| compound | symmetry | case | functional | remark | result |
|---|---|---|---|---|---|
| polar orthorhombic Pca21 phase of HfO₂ codoped with nitrogen on 1.56% and hydrogen on 1.56% of the anion sites | - | unstressed, Hf₃₂O₆₂NH simulation cell, polarization switching of 32 f.u. along the lowest unconstrained path identified | r2SCAN+rVV10 | not checked against measurements | switching barrier 55.4 meV per formula unit |
| Pt monomer at an A step (square microfacet) on Ir(111) | - | - | RPBE | the same calculation in r2SCAN+rVV10 missed its lab check on barriers | hopping barrier on the upper terrace 0.260 eV; hopping barrier along the step's foot 0.784 eV; barrier for descending the step by a hop, from its upper edge 0.287 eV; Ehrlich-Schwoebel barrier by a hop (descent saddle less terrace saddle) -0.233 eV; barrier for descending the step by exchange, from its upper edge 0.788 eV; Ehrlich-Schwoebel barrier by exchange (descent saddle less terrace saddle) 0.268 eV |
| indium gallium zinc oxide | R3m, #160 | B_{Ga}, RTA, T = 300 K, defect concentration 1×10²⁰ cm⁻³, charge state 0, ordered model | r2SCAN + T-matrix and Boltzmann transport | this method missed its lab check; the real, disordered material conducts heat much less well | phonon mean free path (below which 50% of the heat is carried) 240 nm |
| non-crystalline In–Ga–Zn oxide with [In]:[Ga]:[Zn] = 5:1:6 | - | Zn atom (bonded to 4 O; 3.59 Å from the defect) at an O vacancy (charge 0; the missing O was bonded to 2 In and 2 Zn; nearest metals In at 1.7 Å, Zn at 1.7 Å, In at 2.4 Å, Zn at 2.7 Å and Zn at 3.1 Å) | r²SCAN | such values missed their lab check; a learned potential made the glass | quadrupole coupling C_Q of ⁶⁷Zn 17.4 MHz; field-gradient asymmetry η 0.82 |
| a-InZnO (In:Zn = 2:1) | - | O atom (bonded to 2 In and 2 Zn at 2.01 to 2.13 Å), sample 6, generated by quenching, no defect introduced | HSE06 on r2SCAN geometries | such values missed their lab check; a learned potential made the glass | quadrupole coupling C_Q of ¹⁷O -2.49 MHz |
| 3C-SiC | F-43m | Zn on C's site, charge +1, 3 unpaired electrons | HSE06 (partly with r2SCAN force constants) + T-matrix | not checked against measurements; the defect's scattering is probably a little low; a charged defect's resonance can depend on the cell's size; leaves out scattering by the defect's spin or reorientation; from a small supercell, whose images affect the defect strongly | lowest resonant phonon-scattering frequency (sharp or broad, from the scattering phase shifts) 4.0 THz |
| alpha-Al2O3 | R-3c | Hf on Al's site next to La on Al's site, charge +2, spin 1/2, about C1 symmetry, nucleus: La with 11 O at 2.13 to 3.06 Å, part of the defect, 4.13 Å from the atom with the most spin | HSE06 | the isotropic part lacks core polarization | isotropic ¹³⁹La hyperfine coupling a 44.9 MHz; axial ¹³⁹La hyperfine coupling b (A∥ = a + 2b) 48.0 MHz |
| aluminum nitride | - | Sc_{Al}–Zr_{Al}, charge 0, spin 1/2, about C1 symmetry, nucleus: Al with 4 N at 1.88 to 1.89 Å, 3.2 Å from the atom with the most spin | PBEsol on HSE06 geometries | - | quadrupole coupling eQVzz/h of ²⁷Al 1.75 MHz; net spin on the atom (in its Voronoi cell) 0.005 electrons |